Simulation summary

## Sr₈As₅I (space group I-4)
r2SCAN+rVV10 results
mean Bader basin volume (Sr): 20.7 Å³
mean Bader basin volume (As): 44.1 Å³
mean Bader basin volume (I): 45.3 Å³